Simulation summary

RPBE run on Heusler Rh2CuSn, (110)-oriented surface (remark: on (110), nearest to Rh) finished: RPBE energy of CH4 fragments coadsorbed on neighboring sites = 0.52 eV
RPBE run on ScNiSn [Pnma], (101) surface finished: RPBE energy of CH4 fragments coadsorbed on neighboring sites = 0.19 eV